First-principles data

At the GGA-PBE level, Sn3Ge (Cc, monoclinic) (remark: doubtful: it includes the strain energy of another functional's geometry) shows an energy of mixing from Sn and Ge in the Ia-3 structure of 11.14 meV/atom.